Simulation summary

formula; theory; remark; rate per path of hopping in the second easiest direction (25 °C) [s⁻¹]; rate per path of hopping in the second easiest direction (100 °C) [s⁻¹]; rate per path of hopping in the second easiest direction (250 °C) [s⁻¹]; rate per path of hopping in the second easiest direction (400 °C) [s⁻¹]
isolated Mo adatom on the bare GaN(10-10) surface; transition-state theory on r2SCAN+rVV10; "this method missed its lab check on barriers; the adatom is metastable, as it's lower once it enters or rearranges the surface; assumes that the spin changes freely along the path"; 3e-14; 8.1e-09; 0.013; 35
a single Mo adatom on Cu(110) under 3% of biaxial tension; transition-state theory on PBEsol with r2SCAN+rVV10's prefactor; "not checked against measurements; the adatom is metastable, as it's lower once it enters or rearranges the surface"; 1.2e-14; 2.4e-09; 0.0026; 5.8